Computed values

Ti(NH)Br3(ads) on TiN(100) with N/Ti termination
functional: rev-vdW-DF2
net charge of the adsorbed species by Bader analysis: -1.02 e
adsorbate-induced work function change, one adsorbate per 1.07 nm²: 1.18 eV
upper end of the adsorbate's harmonic vibrational spectrum: 3403 cm^-1

polar dissociation of an isolated GaBr3(C2H4) molecule to GaBr2(C2H4)⁺ and Br⁻ by electron impact
functional: CCSD(T)//ωB97X-D3(BJ)
remark: not checked against measurements
thermodynamic threshold energy at 0 K: 7.19 eV

Hf-site vacancy at the Hf-terminated surface of the CuAl2-type Hf2Si(110) slab, surface atoms displaced to the lowest-energy structure found in the as-cut cell
functional: RPBE
remark: not checked against measurements; uses lower magnetic states in which it wasn't relaxed; this form of the face wouldn't be stable in equilibrium
effective formation energy with chemical potentials set by the stoichiometric bulk crystal at 300 °C: 0.53 eV

Al_Te point defect in suspended monolayer 2H-MoTe2
functional: r²SCAN+rVV10
remark: a lower bound, as the guest's own compounds aren't counted; not checked against measurements
formation energy at q = 0 under molybdenum-rich conditions with face-centered cubic aluminum as the Al source: 2.00 eV
formation energy at q = 0 under tellurium-rich conditions with face-centered cubic aluminum as the Al source: 2.33 eV

amorphous oxide with a metal composition of In:Ga:Zn = 10:1:1, In atom (neighbours O at 2.04, 2.06, 2.07, 2.21 and 2.23 Å; nearest metal In at 3.08 Å; 4.57 Å from the defect) at an O vacancy (charge +1; the missing O was bonded to 3 In; nearest metals In at 1.7 Å, In at 2.2 Å, In at 2.3 Å, In at 3.2 Å and In at 3.6 Å)
functional: HSE06 on r²SCAN geometries
remark: a learned potential made the glass; this form is never the stable one in HSE06
s-orbital spin population in the atom's PAW sphere: 0.002 electrons
atomic p spin population (PAW sphere): 0.002 electrons
d spin density integrated over the atom's PAW sphere: 0.001 electrons

interstitial hydrogen near the interface between amorphous Al2O3 and the underlying amorphous In3GaZn2O8, 2.1 Å from interface 1 in a-In3GaZn2O8, bonded to 1 O for q = +1 and to 1 In + 1 Zn for q = -1
functional: r2SCAN
remark: one site in one model; one charge is only metastable; includes a wider rearrangement of the stack; the same calculation in HSE06 missed its lab check
Fermi level above the amorphous In3GaZn2O8 VBM at which charge states +1 and -1 have equal formation energy: 2.44 eV

reaction H2O* + Cl* → HCl* + OH* on the Cu(111) surface
functional: RPBE//rev-vdW-DF2
remark: not checked against measurements
reaction energy at infinite separation of the adsorbed species: 1.07 eV

isolated Cl⁰–Nb⁰ atom pair, head-on impact, CM-frame energies, lowest electronic state obtained
functional: scalar-relativistic Hartree-Fock
remark: not checked against measurements
classical turning point at 1000 eV: 0.545 Å
classical turning point at 3000 eV: 0.3722 Å

reaction H2* + F* → HF* + H* on Mo(110)
functional: harmonic transition-state theory on RPBE//rev-vdW-DF2
remark: probably too high; only an estimate, as no saddle converged
log10 of the forward reaction rate per site in s⁻¹ at unit coverages and 200 °C: 7.7
log10 of the forward reaction rate per site in s⁻¹ at unit coverages and 300 °C: 8.8
log10 of the forward reaction rate per site in s⁻¹ at unit coverages and 400 °C: 9.6
common logarithm of the rate constant of the back reaction in s⁻¹ per site, at 300 °C and unit coverages: 12.9

non-crystalline InGaZnO4, In atom (with a share of the trapped electrons; neighbours O at 2.14 and 2.33 Å; nearest metal Zn at 3.24 Å; 2.86 Å from the defect) at interstitial H (charge -1; as a hydroxyl; nearest metals Ga at 2.3 Å, In at 2.8 Å, In at 2.9 Å, In at 3.2 Å and In at 3.3 Å)
functional: LAK on r²SCAN geometries
remark: such values missed their lab check, which had only other elements; a learned potential made the glass; it may ionize in a larger cell; metals trap two of the electrons, and in HSE06 such forms are almost never as stable as charge +1
indium-115 quadrupolar coupling C_Q: -364 MHz
quadrupolar asymmetry parameter η_Q: 0.77

hexagonal wurtzite Zn0.67Mg0.33O(0001) slab between the N-terminated (111) surfaces of two TiN electrodes shorted together, 8 cation layers thick, ordered alloy with zigzag minority-cation chains, rock-salt TiN strained to match the film, abrupt single-domain model, interface with the polarization pointing toward it
functional: r²SCAN+rVV10
remark: not checked against measurements; the electrode is strained by up to 6.1%; an electrode reconstructed
number of contacts per unit area between film Zn and electrode N atoms: 7.3 per nm²
minimum distance between Zn in the film and N in the electrode: 2.06 Å
average Zn–N contact length (Zn in the film, N in the electrode): 2.14 Å
number of contacts per unit area between film Mg and electrode N atoms: 7.3 per nm²
minimum distance between Mg in the film and N in the electrode: 2.29 Å
average Mg–N contact length (Mg in the film, N in the electrode): 2.31 Å

bare Ta(110), C atom (in C8H10O2Ru; bonded to 3 H and C; one of 2 alike) of the adsorbed product of the step Ru(dmbd)(CO)3 → Ru(dmbd)(CO)2* + CO* (dmbd = 2,3-dimethylbutadiene), coverage 0.81 per nm²
functional: RPBE ΔSCF on r²SCAN+rVV10 geometries
remark: not checked against measurements; the product may have lower forms; a charge-transfer final state, so the main line may lie higher
core-level C 1s binding-energy shift (relative to C bonded to 3 H and C in gaseous Ru(dmbd)(CO)3, after adding the adsorbate-free surface's work function): -1.06 eV

hydroxylated α-cristobalite SiO2(101) with 4.9 single silanols per nm², reaction O-SiMe2(NMe2)* + iPrOH → O-SiMe2(OiPr)* + HNMe2 (co-reactant's ligand exchange; following O-H* + SiMe2(NMe2)2 → O-SiMe2(NMe2)* + HNMe2; the grafted Si is bonded to one O of the surface), in-plane supercell area 1.63 nm²
functional: ωB97M-V//r²SCAN+rVV10
remark: not checked against measurements
precursor-state adsorption energy before reaction (negative = bound): -0.91 eV
energy of the separated products relative to the separated reactants: -0.45 eV
reaction energy at the most stable site found, from separated reactants to separated products: -0.51 eV
reaction energy excluding product desorption (separated reactants to adsorbed products): -0.86 eV
energy needed to release the adsorbed product into the gas phase: 0.41 eV

a shorted capacitor of wurtzite Al0.67Sc0.33N (0001) between Mo(110) electrodes, 8 cation planes thick, ordered alloy with zigzag chains of the rarer cation, bcc Mo strained to fit the film, abrupt single-domain model, planes counted from the interface that the polarization points away from
functional: r²SCAN+rVV10
remark: not checked against measurements
out-of-plane polar cation–anion displacement in cation layer 1: 0.54 Å
out-of-plane polar cation–anion displacement in cation layer 2: 0.51 Å
out-of-plane polar cation–anion displacement in cation layer 3: 0.52 Å
out-of-plane polar cation–anion displacement in cation layer 4: 0.52 Å
out-of-plane polar cation–anion displacement in cation layer 5: 0.52 Å
out-of-plane polar cation–anion displacement in cation layer 6: 0.52 Å

Σ3 (111)[1-10] symmetric tilt grain boundary in CsCl-type NiAl
functional: r2SCAN
remark: not checked against measurements
separation energy: 3.69 J/m²

the reaction SiCl2I* → SiCl2* + I* on Si-terminated hexagonal MoSi2(10-11)
functional: r²SCAN+rVV10//rev-vdW-DF2
remark: not checked against measurements; the surface itself rearranges
reaction energy at infinite separation of the adsorbed species: -0.86 eV

Si0.5Ge0.5(100)-(2×1) slab with one Cl adsorbed on each atom of the surface dimers, reaction GeH4 → GeH3* + H*, 1.22 nm² surface unit cell, gas-phase pressure of 10 Pa
functional: transition-state theory on ωB97M-V//r²SCAN+rVV10
remark: r2SCAN+rVV10 missed its lab check on sticking probabilities; one random arrangement of the alloy; the product can fall back, so it assumes a further step that takes 1 s; with estimated vibrations
log10 of net reaction events per site per second at 150 °C, disregarding competing reactions: -21.0
log10 of net reaction events per site per second at 250 °C, disregarding competing reactions: -16.6
log10 of net reaction events per site per second at 350 °C, disregarding competing reactions: -14.2
log10 of net reaction events per site per second at 450 °C, disregarding competing reactions: -13.7

Cl-doped 2H-WS2 (P63/mmc, 6.25% of S sites substituted, 2.3×10²¹ cm⁻³), layered bulk, neutral dopants in a periodic supercell, undoped r2SCAN+rVV10 lattice parameters, without SOC
functional: TASK on r²SCAN+rVV10 geometries
remark: not checked against measurements; its carriers are neither clearly free nor bound; the conduction band edge is ill-defined
shift on doping of the fourth-lowest level into which the conduction band edge splits: 0.095 eV
spectral weight of the fourth-lowest level into which the conduction band edge splits: 9 %

amorphous SiOC (9 at.% C, no H, modeled as Si42C10O64), reaction Si-O + HCl → Si-Cl + H-O of one molecule with one Si-O bond, at the TS for a typical Si–O bond with length 1.67 Å and Si–O–Si angle 131°, attacked Si having 3 O and 1 C neighbors, leaving O having 2 Si
functional: r²SCAN+rVV10
remark: the glass is a bond-switching model
Bader charge on the attacked Si atom: 2.99 e
net atomic charge of the leaving O from Bader analysis: -1.54 e
net Bader charge on the reacting molecule's Cl: -0.66 e
QTAIM charge of the transferred H atom: 0.65 e

gas-phase dissociation MoCl4(NEt2) → MoCl4 + NEt2
functional: B2GP-PLYP-D3(BJ)//ωB97X-D3(BJ)
remark: not checked against measurements
bond dissociation energy (BDE) at 0 K: 2.19 eV

InP (F-43m) with Si on 3.12% of the In sites (6.1×10²⁰ cm⁻³), periodic array of neutral dopants, at the undoped r2SCAN+rVV10 lattice, no spin-orbit coupling
functional: HSE06 on r²SCAN geometries
remark: this method missed its lab check
computed change in the gap between the host-like VBM and CBM on doping: -0.098 eV

clean Si(001)-2×1, strained by −1.5% in its plane, neutral In atom on Si's site, 2.29 nm² cell
functional: r²SCAN+rVV10
mean length of the In atom's bonds to the host (in the ninth atomic layer): 2.51 Å

Sc-doped wurtzite GaN with Sc on 20.8% of cation sites, zero stress, single Ga38Sc10N48 SQS, monodomain state
functional: r²SCAN+rVV10
remark: not checked against measurements
piezoelectric stress coefficient e33: 1.32 C/m²
piezoelectric stress coefficient e31: -0.50 C/m²
piezoelectric stress coefficient e15: -0.29 C/m²
effective piezoelectric stress coefficient e31,f of a clamped film: -1.04 C/m²

amorphous oxide of In and Ga in the atomic ratio 1:1, In atom (neighbours O at 2.07, 2.08, 2.16 and 2.27 Å; H at 1.89 Å; nearest metal Ga at 2.95 Å; 1.89 Å from the defect) at interstitial H (charge -1; as H on metal; nearest metals In at 1.9 Å, In at 2.0 Å, Ga at 2.6 Å, In at 2.9 Å and Ga at 3.4 Å)
functional: r2SCAN
remark: not checked against measurements; a learned potential made the glass; usually not the lowest form at this charge; includes a lasting rearrangement of the glass; without the cell's charged background, about 0.2 eV higher per unit of positive charge; with the core hole its sign may differ
In 1s XPS binding energy shift (initial-state approximation) referenced to the mean of all In sites in the defect-free film: 0.34 eV
initial-state In 1s core-level shift (CLS) from the same atom's binding energy in the pristine structure: 0.01 eV